DFT results

According to r²SCAN+rVV10, a neutral S interstitial in TiSnS3Se [P3m1] (24-atom cell, from the pure elements) (remark: doubtful: it includes the strain energy of another functional's geometry) has a defect formation energy of 2.19 eV.